First-principles data

## 4H-SiC (P63mc), Al on Si's site next to F on C's site, 4H polytype, charge +2, on the C site with 4 Si at 1.89 Å and the Si site with 4 C at 1.89 to 1.90 Å
r²SCAN results
remark: such values missed their lab check
C 1s E$_B$(defective) − E$_B$(pristine) in the initial-state picture for an atom 2.3 Å from the defect centre: 0.13 eV
C 1s E$_B$(defective) − E$_B$(pristine) in the initial-state picture for an atom 2.4 Å from the defect centre: 0.12 eV
C 1s E$_B$(defective) − E$_B$(pristine) in the initial-state picture for an atom 2.5 Å from the defect centre: 0.22 eV
Si 2p E$_B$(defective) − E$_B$(pristine) in the initial-state picture for an atom 2.5 Å from the defect centre: 1.83 eV
Si 2p E$_B$(defective) − E$_B$(pristine) in the initial-state picture for an atom 2.8 Å from the defect centre: 1.76 eV
Si 2p E$_B$(defective) − E$_B$(pristine) in the initial-state picture for an atom 2.9 Å from the defect centre: 0.77 eV